Computed values

When a selenium vacancy in BiInSe3 (space group Cmc21) (Wyckoff position 4a at (0, 0.08, 0.34), chemical potentials most favourable to the defect) is calculated with r2SCAN+rVV10 with HSE06 band edges (remark: further charges may be stable), the defect formation energy E^f for a mid-gap Fermi level is 1.03 eV.
We ran hybrid DFT (HSE06) on the (101) surface plane of Cd3SiO5 (space group P4/nmm) (top layer a half layer of Cd, then 2 O, from the bulk band edges) and found that its electron affinity (EA) is 4.41 eV.